Calculated properties

At the MACE-MPA-0+D3(BJ) (machine-learned potential) level, PbCdSSe in R3m shows a c44 of 30.44 GPa, a νH of 0.329, an isotropic aggregate VP of 3.547 km s⁻¹, a transverse elastic wave velocity in the polycrystal of 1.791 km s⁻¹ and a θD^el of 206.9 K.
According to DFT (LDA), YNi2Pt3 in Cmmm has an atomic volume of 15.5 Å³/atom.